Simulation summary

Formula	System	Theory	Remark	Harmonic normal-mode frequency [cm⁻¹]	Harmonic freq. (deuterated, H → D) [cm⁻¹]
α-cristobalite SiO2(101) with 4.9 single silanols per nm²	band of the C-O stretch of CO bonded to Ru (the higher in wavenumber of 2 such; one mode per cell) at the reacting site before the step O-Ru(C5H5)(CO)2* + H2O → O-Ru(OH)(CO)2* + CpH (earlier: RuCpEt(CO)2 binds at O-H and loses Et as C2H6), 1.6 nm² cell	r2SCAN+rVV10	such values missed their lab check in r2SCAN+rVV10	2098	2098